Simulation summary

According to DFT (r2SCAN), batisite (Na2BaTi2Si4O14) [Ima2] has an energy separation between the two highest valence bands of 0.10 eV. At the DFT (r2SCAN) level, CsBr2F7 [P2_1/c] shows an energy separation between the two highest valence bands of 0.00 eV. At the r2SCAN+rVV10 level, KInP [C2/m] shows an energy separation between the two highest valence bands of 0.67 eV. According to DFT (r2SCAN), Mg2SnGeP4 [I-4] has an energy separation between the two highest valence bands of 0.05 eV. At the DFT (r2SCAN) level, Na3Li(NO3)4 [R32] shows an energy separation between the two highest valence bands of 0.00 eV. According to r2SCAN+rVV10, Rb3CeDy3Se8 [R-3m] has an energy separation between the two highest valence bands of 0.00 eV. According to DFT (r2SCAN), Zr2Pd2GaSb [I-42d] has an energy separation between the two highest valence bands of 0.00 eV. At the r2SCAN+rVV10 level, Tl3Mg2Cl7 [Cmmm] shows an energy separation between the two highest valence bands of 0.21 eV. According to DFT (r2SCAN), Sm2SnS5 [Pbam] has an energy separation between the two highest valence bands of 0.00 eV. According to r2SCAN+rVV10, C10H9BrClNO2 [P2_1] has an energy separation between the two highest valence bands of 0.00 eV. According to r2SCAN+rVV10, (C6H8N2)(C6I2F4) [P-1] has an energy separation between the two highest valence bands of 0.17 eV. According to r2SCAN+rVV10, RbVOBr4 [C2] has an energy separation between the two highest valence bands of 0.13 eV. At the r2SCAN+rVV10 level, K3TaPoSe3 [R3m] shows an energy separation between the two highest valence bands of 0.00 eV. At the r2SCAN+rVV10 level, Cs2Tb6N2Te7 [C2/m] shows an energy separation between the two highest valence bands of 0.33 eV. At the DFT (r2SCAN) level, Na3LiTh2S6 [C2/m] shows an energy separation between the two highest valence bands of 0.00 eV. According to DFT (r2SCAN), BaLa2MgO5 [Immm] has an energy separation between the two highest valence bands of 0.17 eV. At the DFT (r2SCAN) level, Sr2HfSnO6 [Fm-3m] shows an energy separation between the two highest valence bands of 0.00 eV. At the DFT (r2SCAN) level, InNbO4 [Cmmm] shows an energy separation between the two highest valence bands of 0.48 eV. At the DFT (r2SCAN) level, KReF8 [P4/nmm] shows an energy separation between the two highest valence bands of 0.00 eV. According to r2SCAN+rVV10, LaAgSe2 [P2_1/c] has an energy separation between the two highest valence bands of 0.14 eV. According to DFT (r2SCAN), La3Sc2Ga3O12 [Ia-3d] has an energy separation between the two highest valence bands of 0.00 eV. At the r2SCAN+rVV10 level, CsNBr [P-3m1] shows an energy separation between the two highest valence bands of 0.00 eV. According to DFT (r2SCAN), Ag2SnGeS4 [Ama2] has an energy separation between the two highest valence bands of 0.13 eV. At the r2SCAN+rVV10 level, Ca2Sn2Se5 [Cmc21] shows an energy separation between the two highest valence bands of 0.20 eV. At the DFT (r2SCAN) level, Ruddlesden-Popper Ba2SnO4 [I4/mmm] shows an energy separation between the two highest valence bands of 0.15 eV. At the r2SCAN+rVV10 level, C2HCuN4O2 [P2_12_12_1] shows an energy separation between the two highest valence bands of 0.00 eV. At the r2SCAN+rVV10 level, RbSH [R3m] shows an energy separation between the two highest valence bands of 0.00 eV. According to DFT (r2SCAN), Zr2N2Se [Immm] has an energy separation between the two highest valence bands of 0.01 eV. At the DFT (r2SCAN) level, CaTiO3 [R-3c] shows an energy separation between the two highest valence bands of 0.10 eV. At the r2SCAN+rVV10 level, Fr3Cu3Sb2 [R-3m] shows an energy separation between the two highest valence bands of 0.06 eV. According to DFT (r2SCAN), Rb3BaMg2H9 [P-3m1] has an energy separation between the two highest valence bands of 0.40 eV. At the DFT (r2SCAN) level, TlAgSe [Pnma] shows an energy separation between the two highest valence bands of 0.05 eV.